Simulation summary

Formula	Symmetry	System	Method	Result	measured
orthorhombic ZnSiN2	Pna21, orthorhombic	-2% (010) biaxial strain	DFT (PBE)	lowest q = 0 optical phonon frequency ν_opt (minus sign if imaginary) 139.7 cm-1; ⟨ε∞⟩ 5.099; static refractive index n(0) averaged over directions 2.258	ZnSiN2 (Pna21): refractive index = 2.205 (film, at 676.4 nm, along c, TE max guided mode, assumed to be n_z)
HfWO5	I4mm	-	PET-OMAD-S+D3(BJ) (machine-learned potential)	lowest q = 0 optical phonon frequency ν_opt (minus sign if imaginary) -175.2 cm-1	-
Ba2RuTiO6	P4/mmm	-	SevenNet-l3i5 (machine-learned potential)	lowest q = 0 optical phonon frequency ν_opt (minus sign if imaginary) -212.3 cm-1	-
NiAg3	P4/mmm, tetragonal	[110] axis strained by -1.5%, remaining dimensions unchanged	MACE-MPA-0 (machine-learned potential)	lowest q = 0 optical phonon frequency ν_opt (minus sign if imaginary) 78.98 cm-1	-
GeSiO4	Cmmm	-	DFT (r2SCAN)	lowest q = 0 optical phonon frequency ν_opt (minus sign if imaginary) 194.7 cm-1; ⟨ε∞⟩ 3.608	-
nantokite (CuCl)	-	[001] axis strained by +2%, remaining dimensions unchanged	DFT (PBEsol)	lowest q = 0 optical phonon frequency ν_opt (minus sign if imaginary) 154.0 cm-1	-
Ca2IrO4	Cmce, orthorhombic	-	MACE-MPA-0 (machine-learned potential)	lowest q = 0 optical phonon frequency ν_opt (minus sign if imaginary) -121.8 cm-1	-
ordered Hg0.2Cd0.8S	R3m, rhombohedral	-	Stillinger-Weber (force field)	lowest q = 0 optical phonon frequency ν_opt (minus sign if imaginary) 44.42 cm-1	-
C	R-3m	+1.6% biaxial strain in the (0001) plane, other dimensions held	rev-vdW-DF2	lowest q = 0 optical phonon frequency ν_opt (minus sign if imaginary) 16.04 cm-1	-
ordered In0.5Al0.5Sb	Pmn21, orthorhombic	-0.75% (100) biaxial strain	DFT (PBEsol)	lowest q = 0 optical phonon frequency ν_opt (minus sign if imaginary) 27.91 cm-1	-
AuSn2	Fm-3m	-	SevenNet-0 (machine-learned potential)	lowest q = 0 optical phonon frequency ν_opt (minus sign if imaginary) 80.80 cm-1	-
Ag7CuNi4Sn4	Pm, monoclinic	-	MACE-MPA-0 (machine-learned potential)	lowest q = 0 optical phonon frequency ν_opt (minus sign if imaginary) 31.37 cm-1	-
orthorhombic BaH2	-	+2.4% [100] uniaxial strain	DFT (PBEsol)	lowest q = 0 optical phonon frequency ν_opt (minus sign if imaginary) 62.25 cm-1; ⟨ε∞⟩ 4.538; static refractive index n(0) averaged over directions 2.130	-
YScBN3	P3m1	-	PET-OMat-S (machine-learned potential)	lowest q = 0 optical phonon frequency ν_opt (minus sign if imaginary) -514.2 cm-1	-
ordered GaTe0.5Se0.5	P3m1, trigonal	-	MACE-MPA-0+D3(BJ) (machine-learned potential)	lowest q = 0 optical phonon frequency ν_opt (minus sign if imaginary) 23.41 cm-1	-
AuScSe2	P3m1, trigonal	+1.2% (11-20) biaxial strain	DFT (PBEsol)	lowest q = 0 optical phonon frequency ν_opt (minus sign if imaginary) 63.95 cm-1	-